Compound	Symmetry	Functional	Remark	Alloy formation enthalpy from the C2/m parent compounds AgPS3 and AgPTe3 [meV per atom]
Ag2P2Te3S3	Cm, monoclinic	r2SCAN meta-GGA	doubtful: it includes the strain energy of another functional's geometry	28.30